First-principles data

YAgAl2 [C2/m], neutral Y vacancy (20-fold site), 36-atom cell, from the pure elements / HSE06 (remark: doubtful: it includes the strain energy of another functional's geometry) / E_form: 3.30 eV
SnSi₁₃ [I4̄m2, tetragonal], neutral hydrogen in an interstitial position, 28-atom cell, Sn-rich / SCAN (remark: doubtful: it includes the strain energy of another functional's geometry) / E_form: 1.49 eV
VMo₂TaS₈ [Pmm2, orthorhombic], neutral vacancy on the molybdenum sublattice (site 2 of 2), 24-atom cell, from the pure elements / PET-OMat-S (machine-learned potential) (remark: doubtful: it includes the strain energy of another functional's geometry) / E_form: 5.02 eV
La₂Y₃ScTe₆ [P1̄, triclinic], neutral interstitial lanthanum, 36-atom cell, from the pure elements / PBEsol / E_form: 1.92 eV
Cd₂ZnS₂Se [Cm, monoclinic], neutral vacancy on the sulfur sublattice (next to 4 Cd), 24-atom cell, from the pure elements / PBEsol (remark: doubtful: it relaxed to a cell whose proportions differ from the given one's by over 8%) / E_form: 2.32 eV
YZnAsO [R3̄m, rhombohedral], neutral vacancy on the yttrium sublattice, 32-atom cell, from the pure elements / r2SCAN / E_form: 7.17 eV
Mg₂FeO₄ [Fddd, orthorhombic], neutral iron-on-magnesium antisite, 28-atom cell, from the pure elements / MS1 (remark: doubtful: it includes the strain energy of another functional's geometry) / E_form: 0.36 eV
Li₂MoOF₅ [Cm, monoclinic], neutral molybdenum-on-lithium antisite, 27-atom cell, from the pure elements / LDA (remark: doubtful: it includes the strain energy of another functional's geometry) / E_form: 5.27 eV